Calculated properties

1. CdZnSeS in Pmc2<sub>1</sub>, #26: r²SCAN+rVV10 formation energy -0.8 eV/atom
2. TlLuCoTeO<sub>7</sub> in Imma, #74: r²SCAN+U formation energy -1.8 eV/atom
3. Zn<sub>2</sub>SnO<sub>4</sub> in P4<sub>1</sub>22, #91: r2SCAN meta-GGA formation energy -1.7 eV/atom
4. CaMgSiS4 in Pnma: r2SCAN meta-GGA formation energy -1.6 eV/atom
5. TlO(OH) in Cmc2<sub>1</sub>, #36: r²SCAN+rVV10 formation energy -0.9 eV/atom
6. Mg5Be11Ga2Te18 in P1: HSEsol formation energy -0.5 eV/atom
7. AgZnAsO<sub>4</sub> in P6<sub>3</sub>, #173: r2SCAN meta-GGA formation energy -1.2 eV/atom
8. Au<sub>2</sub>In<sub>2</sub>SeF<sub>6</sub> in Fd-3m, #227: r2SCAN meta-GGA formation energy -2.0 eV/atom
9. Ru<sub>2</sub>Si<sub>2</sub>O<sub>9</sub> in Cm, #8: r²SCAN+rVV10 formation energy -1.9 eV/atom
10. La3ScMo8Al16 in I4/mmm: r2SCAN meta-GGA formation energy -0.3 eV/atom
11. AuAl in Pnma, #62: DFT-LDA formation energy -0.5 eV/atom [measured: AuAl (phase not stated): formation enthalpy -0.401 eV/atom (298 K)]
12. GeOsSe in P2<sub>1</sub>/c, #14: r²SCAN+rVV10 formation energy -0.2 eV/atom
13. GdIn<sub>7</sub>TeSe<sub>19</sub> in P2<sub>1</sub>, #4: r²SCAN+rVV10 formation energy -0.5 eV/atom
14. Ni<sub>3</sub>Cd<sub>2</sub>Sn in Cm, #8: r2SCAN meta-GGA formation energy 0.0 eV/atom
15. KLa<sub>2</sub>ThSb<sub>2</sub>Te<sub>2</sub> in R-3m, #166: r²SCAN+rVV10 formation energy -1.5 eV/atom
16. AgAlS<sub>2</sub> in Pmc2<sub>1</sub>, #26: r²SCAN+rVV10 formation energy -0.9 eV/atom